Simulation summary

r2SCAN meta-GGA predicts that Ca₂GaSbO₆ (space group P2₁/c) has a vibrational free energy (50 K) of 65 meV/atom, a vibrational free energy (100 K) of 64 meV/atom, a vibrational free energy (200 K) of 56 meV/atom, a vibrational free energy (298 K) of 41 meV/atom, a vibrational free energy (600 K) of -43 meV/atom and a vibrational free energy (1000 K) of -210 meV/atom.
r2SCAN meta-GGA predicts that Sr6CdZr(BO3)6 (space group R-3) has a vibrational free energy (50 K) of 86 meV/atom, a vibrational free energy (100 K) of 84 meV/atom, a vibrational free energy (200 K) of 74 meV/atom, a vibrational free energy (298 K) of 57 meV/atom, a vibrational free energy (600 K) of -28 meV/atom and a vibrational free energy (1000 K) of -193 meV/atom.
r2SCAN+rVV10 gives La₂NI₃ (space group C2/m) a vibrational free energy (50 K) of 25 meV/atom, a vibrational free energy (100 K) of 18 meV/atom, a vibrational free energy (200 K) of -8 meV/atom, a vibrational free energy (298 K) of -46 meV/atom, a vibrational free energy (600 K) of -205 meV/atom and a vibrational free energy (1000 K) of -475 meV/atom.
r2SCAN+U predicts that MnFeTi(PO₄)₃ (space group R3c) has a vibrational free energy (50 K) of 90 meV/atom, a vibrational free energy (100 K) of 89 meV/atom, a vibrational free energy (200 K) of 82 meV/atom, a vibrational free energy (298 K) of 68 meV/atom, a vibrational free energy (600 K) of -6 meV/atom and a vibrational free energy (1000 K) of -154 meV/atom.
r2SCAN+U gives Na₃Ca₂WO₆ (space group C2/m) a vibrational free energy (50 K) of 58 meV/atom, a vibrational free energy (100 K) of 56 meV/atom, a vibrational free energy (200 K) of 47 meV/atom, a vibrational free energy (298 K) of 30 meV/atom, a vibrational free energy (600 K) of -61 meV/atom and a vibrational free energy (1000 K) of -238 meV/atom.
r2SCAN meta-GGA predicts that MoRu₃ (space group P6̄m2) has a vibrational free energy (50 K) of 33 meV/atom, a vibrational free energy (100 K) of 30 meV/atom, a vibrational free energy (200 K) of 14 meV/atom, a vibrational free energy (298 K) of -13 meV/atom, a vibrational free energy (600 K) of -139 meV/atom and a vibrational free energy (1000 K) of -365 meV/atom.
r2SCAN meta-GGA predicts that trirutile Li₂GeF₆ has a vibrational free energy (50 K) of 62 meV/atom, a vibrational free energy (100 K) of 61 meV/atom, a vibrational free energy (200 K) of 52 meV/atom, a vibrational free energy (298 K) of 36 meV/atom, a vibrational free energy (600 K) of -51 meV/atom and a vibrational free energy (1000 K) of -222 meV/atom.
r2SCAN meta-GGA predicts that BaZr₂O₅ (space group C2/m) has a vibrational free energy (50 K) of 58 meV/atom, a vibrational free energy (100 K) of 56 meV/atom, a vibrational free energy (200 K) of 44 meV/atom, a vibrational free energy (298 K) of 24 meV/atom, a vibrational free energy (600 K) of -75 meV/atom and a vibrational free energy (1000 K) of -263 meV/atom.